| Formula | Symmetry | Method | Remark | Result |
|---|---|---|---|---|
| BrMoO4Tb | #2 | DFT (r2SCAN) | - | elastic constant (C44) 11.1 GPa; elastic constant (C55) 29.5 GPa; elastic constant (C66) 12.3 GPa; elastic constant (C14) -3.2 GPa; elastic constant (C15) 9.0 GPa; elastic constant (C16) 4.3 GPa |
| LaMg9Al3 | C2/m | DFT (r2SCAN) | - | elastic constant (C44) 45.1 GPa; elastic constant (C55) 31.0 GPa; elastic constant (C66) 33.1 GPa; elastic constant (C15) 0.1 GPa; elastic constant (C25) -2.1 GPa; elastic constant (C35) 0.3 GPa |
| MgTe$_2$O$_5$ | Pbcn, orthorhombic | DFT (r2SCAN) | - | elastic constant (C11) 115 GPa; elastic constant (C12) 30.1 GPa; elastic constant (C13) 55.8 GPa; elastic constant (C22) 125 GPa; elastic constant (C23) 38.7 GPa; elastic constant (C33) 99.1 GPa |
| yttrium oxysulfate (Y$_2$O$_2$(SO$_4$)) | C2/c, monoclinic | DFT (r2SCAN) | - | elastic constant (C44) 82.3 GPa; elastic constant (C55) 45.5 GPa; elastic constant (C66) 42.7 GPa; elastic constant (C15) -11.4 GPa; elastic constant (C25) 12.9 GPa; elastic constant (C35) 4.0 GPa |
| Cu$_2$Si | Cmmm, orthorhombic | DFT (r2SCAN) | - | elastic constant (C44) 25.4 GPa; elastic constant (C55) 47.6 GPa; elastic constant (C66) 54.6 GPa |
| V$_5$O$_{12}$ | P2$_1$/c, monoclinic | r2SCAN+U | - | elastic constant (C44) 29.6 GPa; elastic constant (C55) 28.3 GPa; elastic constant (C66) 44.6 GPa; elastic constant (C15) 7.5 GPa; elastic constant (C25) 9.3 GPa; elastic constant (C35) 2.3 GPa |
| La$_2$Mg$_3$Ag$_2$ | C2/m, monoclinic | DFT (r2SCAN) | - | elastic constant (C11) 75.5 GPa; elastic constant (C12) 42.8 GPa; elastic constant (C13) 33.7 GPa; elastic constant (C22) 72.4 GPa; elastic constant (C23) 36.6 GPa; elastic constant (C33) 63.6 GPa |
| Zr6Ti4Al3Sb3 | P-62m | DFT (r2SCAN) | - | elastic constant (C11) 221 GPa; elastic constant (C12) 112 GPa; elastic constant (C13) 39.9 GPa; elastic constant (C33) 235 GPa; elastic constant (C44) 64.7 GPa |
| LuRuO$_4$ | P2$_1$/c, monoclinic | DFT (r2SCAN) | elastically unstable | elastic constant (C46) 4.3 GPa |
| K$_2$CuNbSe$_4$ | Fddd, orthorhombic | r2SCAN+rVV10 | - | elastic constant (C11) 76.0 GPa; elastic constant (C12) 15.4 GPa; elastic constant (C13) 14.1 GPa; elastic constant (C22) 32.3 GPa; elastic constant (C23) 9.9 GPa; elastic constant (C33) 37.0 GPa |
| SnS$_2$O$_6$F$_2$ | P2$_1$/c, monoclinic | r2SCAN+rVV10 | - | elastic constant (C11) 35.1 GPa; elastic constant (C12) 17.0 GPa; elastic constant (C13) 8.6 GPa; elastic constant (C22) 30.5 GPa; elastic constant (C23) 10.5 GPa; elastic constant (C33) 51.2 GPa |
| BiSb$_3$Te$_6$ | P2$_1$/m, monoclinic | r2SCAN+rVV10 | - | elastic constant (C11) 44.8 GPa; elastic constant (C12) 19.6 GPa; elastic constant (C13) 23.2 GPa; elastic constant (C22) 61.8 GPa; elastic constant (C23) 12.4 GPa; elastic constant (C33) 25.7 GPa |
| (O$_2$)Mn$_2$F$_9$ | C2/c, monoclinic | r2SCAN+U+rVV10 | - | elastic constant (C46) -0.2 GPa |
| pseudo-scheelite cesium perrhenate | - | DFT (r2SCAN) | - | elastic constant (C44) 6.3 GPa; elastic constant (C55) 9.4 GPa; elastic constant (C66) 7.3 GPa |
| YRhPdIn | F$\bar{4}$3m, cubic | DFT (r2SCAN) | - | elastic constant (C11) 131 GPa; elastic constant (C12) 124 GPa; elastic constant (C44) 48.5 GPa |
| La$_2$Ru$_2$Sn$_2$N | C2/m, monoclinic | DFT (r2SCAN) | - | elastic constant (C46) 5.3 GPa |
| MnTi$_2$SbO$_8$ | Cmmm, orthorhombic | r2SCAN+U | - | elastic constant (C44) 95.1 GPa; elastic constant (C55) 56.6 GPa; elastic constant (C66) 39.7 GPa |
| LaNb2O6 | C2/m | DFT (r2SCAN) | - | elastic constant (C46) 23.6 GPa |
| HfZn$_2$Ga$_2$ | Cmcm, orthorhombic | DFT (r2SCAN) | - | elastic constant (C44) 79.1 GPa; elastic constant (C55) 97.9 GPa; elastic constant (C66) 76.4 GPa |
| orthorhombic tungsten hexafluoride | - | r2SCAN+rVV10 | - | elastic constant (C44) 8.7 GPa; elastic constant (C55) 7.8 GPa; elastic constant (C66) 9.2 GPa |
| Y$_3$Rh$_7$As$_4$ | C2/m, monoclinic | DFT (r2SCAN) | - | elastic constant (C11) 255 GPa; elastic constant (C12) 115 GPa; elastic constant (C13) 119 GPa; elastic constant (C22) 244 GPa; elastic constant (C23) 124 GPa; elastic constant (C33) 249 GPa |
| Ti$_3$W$_2$O$_{12}$ | Pbcn, orthorhombic | DFT (r2SCAN) | - | elastic constant (C44) 39.8 GPa; elastic constant (C55) 25.3 GPa; elastic constant (C66) 27.1 GPa |
| SrBi$_2$B$_4$O$_{10}$ | P$\bar{1}$, triclinic | DFT (r2SCAN) | - | elastic constant (C24) -7.8 GPa; elastic constant (C25) -6.6 GPa; elastic constant (C26) -10.0 GPa; elastic constant (C34) 5.4 GPa; elastic constant (C35) 0.4 GPa; elastic constant (C36) -8.5 GPa |
| HfTiMoRh | P4mm, tetragonal | DFT (r2SCAN) | - | elastic constant (C11) 245 GPa; elastic constant (C12) 188 GPa; elastic constant (C13) 123 GPa; elastic constant (C33) 314 GPa; elastic constant (C44) 61.3 GPa; elastic constant (C66) 66.2 GPa |